W2TeSe3 (space group P3m1, trigonal) by r²SCAN+rVV10 -> cell volume per atom 21.8 Å^3/atom
CuHgTeBr (space group Pmma, orthorhombic) by HSE06+D3 -> computed direct gap E_g^dir 1.97 eV, computed E_g (with SOC) 1.99 eV, calculated density 7.01 g/cm^3, signed distance to the hull of all other phases (positive above) 43 meV atom⁻¹